With r2SCAN meta-GGA, we obtain for WFeSn (F-43m) (temperature: 300) a lattice thermal conductivity along c at 300 K by the Boltzmann equation in r2SCAN of 21.04 W/(m K).
With r2SCAN meta-GGA, we obtain for the (10-11) surface of Pb4Zr3GeO12 (R3m) a surface energy of 0.91 J/m2.
Calculations on Al2 As1 Ge4 Y3 Zn2 (R3m) with r2SCAN meta-GGA yield a magnetic moment of 0.00 μB/atom.
Calculations on B3 Be1 Ni4 W4 (Pm) with r2SCAN meta-GGA yield a volume of 10.4 Å³/atom.
With r2SCAN+U, we obtain for O6 Pd2 Ti1 (P42/mnm) a magnetic moment of 0.00 μB/atom.
Calculations on the (101) surface of Al2WN4 (I-42d) with r2SCAN meta-GGA yield a surface energy of 1.78 J/m2.
Calculations on a (310)-oriented Bi1 O3 Rb1 surface (Pm-3m) with r2SCAN meta-GGA yield a work function of 5.92 eV.
With Boltzmann equation in PET-MAD, on a structure that the potential relaxed and DFT didn't, we obtain for Al1 Rb1 Te2 (C2/c) (temperature: 300) a mean lattice thermal conductivity at 300 K by the Boltzmann equation in a learned potential of 0.34 W/(m K), a lattice thermal conductivity in its best direction at 300 K by the Boltzmann equation in a learned potential of 0.40 W/(m K), a lattice thermal conductivity in its worst direction at 300 K by the Boltzmann equation in a learned potential of 0.21 W/(m K), a ratio of the best direction's lattice thermal conductivity to the worst's at 300 K by the Boltzmann equation in a learned potential of 1.89, a mean lattice thermal conductivity with one isotope of each element at 300 K by the Boltzmann equation in a learned potential of 0.34 W/(m K) and a mean width of the phonons, as a share of their frequency, at 300 K by the Boltzmann equation in a learned potential of 6.02 %.
With r2SCAN, for the best-conducting or the mean polarisation, we obtain for Ca4TlPb3 (Im-3m) an energy of the lowest plasmon for the best-conducting or the mean polarisation of 11.55 eV.
Calculations on Ag1 In2 Na1 Se4 (R3m) with Boltzmann equation in r2SCAN+rVV10 yield a mean width of the phonons, as a share of their frequency, at 300 K by the Boltzmann equation in r2SCAN of 12.48 %.
Calculations on CuAuWTe4 (I222) (temperature: 300) with r2SCAN+rVV10 yield a lattice thermal conductivity in its best direction at 300 K by the Boltzmann equation in r2SCAN of 3.36 W/(m K), a mean lattice thermal conductivity with one isotope of each element at 300 K by the Boltzmann equation in r2SCAN of 2.51 W/(m K), a share of the heat-carrying phonons' scattering that is by four-phonon collisions at 300 K by the Boltzmann equation in r2SCAN of 9.8 %, a free path beyond which half of the heat is carried at 300 K by the Boltzmann equation in r2SCAN of 59.3 nm, a lattice thermal conductivity along a at 300 K by the Boltzmann equation in r2SCAN of 3.14 W/(m K) and a lattice thermal conductivity along b at 300 K by the Boltzmann equation in r2SCAN of 3.36 W/(m K).
With r2SCAN meta-GGA, we obtain for the (12-32) surface of Ti2Be17 (R-3m) a surface energy of 2.75 J/m2.
With r2SCAN+rVV10, we obtain for rucklidgeite (PbBi2Te4) a shear modulus of 22 GPa and a Young's modulus of 53 GPa.
Calculations on Cs4 Sn1 Te4 (P-43n) with r2SCAN+rVV10 yield a shear modulus of 5 GPa and a Young's modulus of 12 GPa.
With r2SCAN meta-GGA, we obtain for a (231)-oriented B6 La1 Lu1 W1 surface (Pbam) a work function of 3.42 eV.
Calculations on Cs4TiSiAs4 (I222) with r2SCAN meta-GGA yield a formation energy of -0.72 eV/atom.
With r2SCAN meta-GGA, we obtain for B1 C1 Nb2 (Cmcm) a density of 7.52 g/cm³, an energy above competing phases of 33 meV/atom, a cohesive energy of 7.40 eV/atom and a states at Fermi level of 0.34 per eV per atom.
Calculations on Ge1 Sn2 Te3 (P3m1) (temperature: 300) with r2SCAN+rVV10 yield a lattice thermal conductivity in its best direction at 300 K by the Boltzmann equation in r2SCAN of 1.52 W/(m K), a mean lattice thermal conductivity with one isotope of each element at 300 K by the Boltzmann equation in r2SCAN of 1.39 W/(m K), a share of the heat-carrying phonons' scattering that is by four-phonon collisions at 300 K by the Boltzmann equation in r2SCAN of 17.5 %, a free path beyond which half of the heat is carried at 300 K by the Boltzmann equation in r2SCAN of 5.9 nm, a lattice thermal conductivity along a at 300 K by the Boltzmann equation in r2SCAN of 1.52 W/(m K) and a lattice thermal conductivity along b at 300 K by the Boltzmann equation in r2SCAN of 1.52 W/(m K).
With r2SCAN meta-GGA, we obtain for Bi1 K2 O6 V1 (P212121) a formation energy of -1.91 eV/atom.
Calculations on garnet-type Li3Lu3Mo2O12 with r2SCAN+U yield a formation energy of -2.81 eV/atom.
With HSE06 hybrid DFT, we obtain for B1 Cl1 Mg2 N2 (R-3m) (temperature: 300) a lattice thermal conductivity along c at 300 K by the Boltzmann equation in HSE06 of 4.98 W/(m K).
Calculations on Ga1 Ge1 N3 Zn1 (C2221) (temperature: 300) with HSE06 hybrid DFT yield a lattice thermal conductivity along c at 300 K by the Boltzmann equation in HSE06 of 79.34 W/(m K).
Calculations on Dy6 O12 Te1 (R-3) with r2SCAN meta-GGA yield a density of 8.37 g/cm³.
With r2SCAN meta-GGA, we obtain for FeCoGa (P-3m1) a largest atomic moment of 2.96 μB, a magnetisation of 1.27 T, a size of the spin polarisation at Fermi level of 21 % and a lead of parallel spins over the best other order of 51 meV per magnetic atom.